| Formula | Case | Method | Remark | Result |
|---|---|---|---|---|
| gas-phase reaction SiHMe(OEt)2 + NH3 → SiMe(NH2)(OEt)2 + H2 | - | PBE0-D3(BJ) | - | magnitude of the imaginary vibrational frequency at the first-order saddle point 1297 cm⁻¹; N-H distance of the breaking bond at the TS 1.197 Å; Si-H distance of the breaking bond at the TS 1.932 Å; d‡(H···H), forming bond 1.151 Å; Si-N distance of the forming bond at the TS 1.862 Å |
| the gas-phase dissociation OsO2Cl⁻ → OsO2 + Cl⁻ | - | ωB97M-V//ωB97X-D3(BJ) | not checked against measurements | dissociation energy (T = 0 K) 3.38 eV |
| tetragonal P42/nmc phase of Hf₀.₅Zr₀.₅O₂ with La (6.25% of cation sites) and Ce (3.12% of cation sites), charge-balanced by vacancies on 1.56% of the O sublattice | unstressed, disorder represented by a single Zr₁₅Hf₁₄La₂CeO₆₃ quasirandom cell | r2SCAN+rVV10 | not checked against measurements | Hill average of the bulk modulus, KH 198 GPa; Hill-averaged shear modulus 67 GPa |
| the gas-phase dissociative electron attachment e⁻ + SOCl → SCl + O⁻ | - | ωB97M-V//ωB97X-D3(BJ) | not checked against measurements | thermochemical threshold Eth(0 K) 3.30 eV |